Calculated properties

## ThPdSn (No. 186)
DFT (r2SCAN) results
crystal density: 9.90 g/cc
E$_{hull}$ (compound itself excluded from the hull): 32 meV atom⁻¹
E$_{coh}$ per atom: 5.35 eV atom⁻¹

## Na3Hg (P63/mmc)
DFT (r2SCAN) results
crystal density: 3.98 g/cc
E$_{hull}$ (compound itself excluded from the hull): 11 meV atom⁻¹
E$_{coh}$ per atom: 1.06 eV atom⁻¹
DOS(E$_F$): 0.35 per eV per atom
measured: density 3.56 g/cm³ (α, Na3As type, 307 K, X-ray density from lattice parameters)